Simulation summary

| compound | space group | case | functional | remark | result |
|---|---|---|---|---|---|
| Ba5N2SeS | Cm, no. 8 | - | r2SCAN | doubtful: two programs disagree under PBEsol | formation energy -1.34 eV atom⁻¹ |
| W3Ta2NbAl2 | Pm | - | PBEsol | - | mean atomic volume 16.0 Å3/atom |
| MgIn | C2/m, no. 12 | - | MS0 | - | DOS within ~0.2 eV of EF 0.409 states/eV per atom |
| Rh8Ge | I4/mmm, no. 139 | - | PBEsol | - | density 12.15 g/cc; mean distance to the closest neighbouring atom 2.672 Å; cell parameter a 8.027 Å; unit-cell edge length c 3.801 Å; ⟨dNN⟩ (Rh site, 12-fold coordination) 2.679 Å |
| Hf2OsIn | P4/mmm | on the lattice of Hf2FeIn | r2SCAN | doubtful | mean carrier speed at the Fermi energy 3.119 10⁵ m/s |
| Ba4Pt | Pm-3m, no. 221 | - | HISS | - | Voigt-Reuss-Hill Poisson ratio ν_VRH 0.249; longitudinal sound speed in the polycrystalline material 2.566 km/s; isotropic aggregate VS 1.483 km/s; elastic Debye temperature θD 130.3 K |
| BeCu2SiS4 | I-4, no. 82 | - | HISS | - | calculated bandgap energy 3.53 eV |
| W2MoSe6 | P-6m2, no. 187 | - | HSE06+D3 | - | mean atomic volume 20.8 Å3/atom |
| Zr2Ag2In3Sn | Fmmm | - | HISS | - | mean atomic volume 20.7 Å3/atom |
| β-quartz SiO2 | - | -2.4% uniaxial deformation along [0001] | r2SCAN | - | elastic strain energy 2.546 meV atom⁻¹; stress along the uniaxial loading direction (positive for tension) -2.414 GPa |
| Mo3Al2C | P4132 | +3% biaxial strain in the (110) plane | PBEsol | - | DOS within ~0.4 eV of EF 0.647 states/eV per atom; elastic strain energy 24.80 meV atom⁻¹; average in-plane stress (tensile positive) 10.06 GPa |
| Sr2Ca2MgCdP4 | Cm, no. 8 | +1% uniaxial deformation along [100] | r2SCAN | - | electron effective mass m* 0.38 m0 |